Computed values

stannite Cu2CoSnS4, for T = 600 K | r2SCAN meta-GGA | lattice thermal conductivity (a): 4.5 W/(m K) | lattice thermal conductivity (b): 4.5 W/(m K) | lattice thermal conductivity (c): 4.1 W/(m K)